TASK on r²SCAN+rVV10 geometries predicts that 2H-MoS2 (P63/mmc) with V on 2% of the Mo sites (3.7×10²⁰ cm⁻³) (bulk layered crystal, periodic array of neutral dopants, at the undoped r2SCAN+rVV10 lattice, no spin-orbit coupling) (remark: not checked against measurements) has an energy of the conduction valley at K relative to the valley between Γ and K (undoped host) of -0.072 eV and a change on doping in the energy of the conduction valley at K relative to the valley between Γ and K of -0.008 eV. TASK on r²SCAN+rVV10 geometries predicts that N-doped 2H-MoS2 (P63/mmc) with 1.56% of S sites substituted (5.8×10²⁰ cm⁻³) (periodically doped bulk layered solid, neutral dopants, cell held at the pristine r2SCAN+rVV10 size and shape, no spin-orbit interaction) (remark: not checked against measurements) has an energy of the conduction valley at K relative to the valley between Γ and K (undoped host) of -0.071 eV and a change on doping in the energy of the conduction valley at K relative to the valley between Γ and K of -0.065 eV.